Simulation summary

r2SCAN meta-GGA run on Ti4Pd (I4/mmm) (remark: metallic, and in good metals electrons carry most of the heat) finished: ratio of bulk to shear moduli (K/G) = 2.93, P-wave velocity V_P = 5.54 km s⁻¹, transverse elastic wave velocity v_t = 2.68 km s⁻¹, average sound velocity = 3.02 km s⁻¹, T_D = 353 K, κ_min = 0.94 W/m·K
r2SCAN meta-GGA run on S8SnZr4 (R-3m) (remark: metallic, and in good metals electrons carry most of the heat) finished: ratio of bulk to shear moduli (K/G) = 1.42, P-wave velocity V_P = 4.61 km s⁻¹, transverse elastic wave velocity v_t = 2.78 km s⁻¹, average sound velocity = 3.07 km s⁻¹, T_D = 317 K, κ_min = 0.68 W/m·K
r2SCAN meta-GGA run on Zr3Co2Au3 (P-62m) (remark: metallic, and in good metals electrons carry most of the heat) finished: ratio of bulk to shear moduli (K/G) = 2.22, P-wave velocity V_P = 4.48 km s⁻¹, transverse elastic wave velocity v_t = 2.38 km s⁻¹, average sound velocity = 2.66 km s⁻¹, T_D = 306 K, κ_min = 0.77 W/m·K
r2SCAN meta-GGA run on AlCr2V6 (C2/m) (remark: metallic, and in good metals electrons carry most of the heat) finished: ratio of bulk to shear moduli (K/G) = 2.01, P-wave velocity V_P = 5.92 km s⁻¹, transverse elastic wave velocity v_t = 3.24 km s⁻¹, average sound velocity = 3.61 km s⁻¹, T_D = 453 K, κ_min = 1.2 W/m·K
r2SCAN+rVV10 run on C32H26Mn2N4O10 (P-1) finished: ratio of bulk to shear moduli (K/G) = 3.50, P-wave velocity V_P = 3.97 km s⁻¹, transverse elastic wave velocity v_t = 1.81 km s⁻¹, average sound velocity = 2.04 km s⁻¹, T_D = 288 K, κ_min = 0.95 W/m·K
r2SCAN meta-GGA run on La5S8Tl (I-4) finished: ratio of bulk to shear moduli (K/G) = 2.13, P-wave velocity V_P = 4.42 km s⁻¹, transverse elastic wave velocity v_t = 2.38 km s⁻¹, average sound velocity = 2.65 km s⁻¹, T_D = 271 K, κ_min = 0.60 W/m·K
r2SCAN meta-GGA run on Mg2Pd4Ag3 (C2/m) (remark: metallic, and in good metals electrons carry most of the heat) finished: ratio of bulk to shear moduli (K/G) = 3.02, P-wave velocity V_P = 4.36 km s⁻¹, transverse elastic wave velocity v_t = 2.09 km s⁻¹, average sound velocity = 2.35 km s⁻¹, T_D = 278 K, κ_min = 0.75 W/m·K
r2SCAN meta-GGA run on La6N3S2Se (C2/m) (remark: metallic, and in good metals electrons carry most of the heat) finished: ratio of bulk to shear moduli (K/G) = 2.01, P-wave velocity V_P = 5.12 km s⁻¹, transverse elastic wave velocity v_t = 2.80 km s⁻¹, average sound velocity = 3.12 km s⁻¹, T_D = 331 K, κ_min = 0.75 W/m·K
r2SCAN meta-GGA run on Cu4TiTe4 (I-42m) finished: ratio of bulk to shear moduli (K/G) = 2.00, P-wave velocity V_P = 3.88 km s⁻¹, transverse elastic wave velocity v_t = 2.13 km s⁻¹, average sound velocity = 2.37 km s⁻¹, T_D = 245 K, κ_min = 0.55 W/m·K
r2SCAN meta-GGA run on Al3MnNb2 (P63/mmc) (remark: metallic, and in good metals electrons carry most of the heat) finished: ratio of bulk to shear moduli (K/G) = 1.38, P-wave velocity V_P = 7.12 km s⁻¹, transverse elastic wave velocity v_t = 4.32 km s⁻¹, average sound velocity = 4.78 km s⁻¹, T_D = 570 K, κ_min = 1.4 W/m·K
r2SCAN+rVV10 run on CdMg2Se2Te (Cmc21) finished: ratio of bulk to shear moduli (K/G) = 3.18, P-wave velocity V_P = 3.96 km s⁻¹, transverse elastic wave velocity v_t = 1.86 km s⁻¹, average sound velocity = 2.10 km s⁻¹, T_D = 204 K, κ_min = 0.45 W/m·K
r2SCAN meta-GGA run on inverse spinel magnesium orthotitanate (Imma) finished: ratio of bulk to shear moduli (K/G) = 2.02, P-wave velocity V_P = 8.65 km s⁻¹, transverse elastic wave velocity v_t = 4.72 km s⁻¹, average sound velocity = 5.26 km s⁻¹, T_D = 711 K, κ_min = 2.1 W/m·K; vs experimental value: Mg2TiO4 (spinel, Fd-3m): longitudinal speed of sound = 8.48 km/s (polycrystal), transverse speed of sound = 4.67 km/s (polycrystal)
r2SCAN meta-GGA run on ordered NbAs0.5P0.5 (Imm2) (remark: metallic, and in good metals electrons carry most of the heat) finished: ratio of bulk to shear moduli (K/G) = 1.72, P-wave velocity V_P = 6.70 km s⁻¹, transverse elastic wave velocity v_t = 3.83 km s⁻¹, average sound velocity = 4.26 km s⁻¹, T_D = 495 K, κ_min = 1.2 W/m·K
r2SCAN meta-GGA run on Ag4Ca3Ga4 (Immm) (remark: metallic, and in good metals electrons carry most of the heat) finished: ratio of bulk to shear moduli (K/G) = 2.30, P-wave velocity V_P = 3.87 km s⁻¹, transverse elastic wave velocity v_t = 2.03 km s⁻¹, average sound velocity = 2.27 km s⁻¹, T_D = 244 K, κ_min = 0.57 W/m·K
r2SCAN+rVV10 run on Se4SnSr3 (Pmm2) finished: ratio of bulk to shear moduli (K/G) = 1.68, P-wave velocity V_P = 4.06 km s⁻¹, transverse elastic wave velocity v_t = 2.34 km s⁻¹, average sound velocity = 2.60 km s⁻¹, T_D = 249 K, κ_min = 0.51 W/m·K
r2SCAN meta-GGA run on C2ScTe2Zr3 (P3m1) (remark: metallic, and in good metals electrons carry most of the heat) finished: ratio of bulk to shear moduli (K/G) = 1.45, P-wave velocity V_P = 6.11 km s⁻¹, transverse elastic wave velocity v_t = 3.66 km s⁻¹, average sound velocity = 4.05 km s⁻¹, T_D = 459 K, κ_min = 1.1 W/m·K